DFT results

Ca2 Sn1 Zn1 [No. 225] / HSE06 / calculated bandgap energy 0.00 eV
Ti2 V3 W2 [No. 166] / r2SCAN / density of states at the Fermi energy 0.92 per eV per atom
Ba2NF [R3m] / r2SCAN / average Bader volume of Ba 26.9 Å^3 / average Bader volume of N 19.2 Å^3 / average Bader volume of F 18.0 Å^3
Br6 K1 Mn1 Pu1 [No. 163] / r2SCAN+U / average Bader volume of K 23.2 Å^3 / average Bader volume of Mn 12.5 Å^3 / average Bader volume of Pu 21.6 Å^3 / average Bader volume of Br 42.4 Å^3
MgPtCl6 [C2/m] / r2SCAN+rVV10 / cohesion energy calculated with SO coupling 3.09 eV atom⁻¹
Br7 Cs3 Mg2 [No. 139] / r2SCAN+rVV10 / V_zz(Mg) -0.35 ×10²¹ V/m² / asymmetry parameter of the electric field gradient at Mg 0.00 / Mg NQCC (absolute value) 1.69 MHz / position of the highest-frequency peak in the magnesium NQR spectrum 0.506 MHz
Al1 Br5 Na2 [No. 63] / r2SCAN / non-SOC r2SCAN band gap 3.58 eV
Al1 La1 O3 [No. 74] / r2SCAN / hole effective mass along b 1.6 mₑ / a-axis hole effective mass 1.7 mₑ / c-axis hole effective mass 1.9 mₑ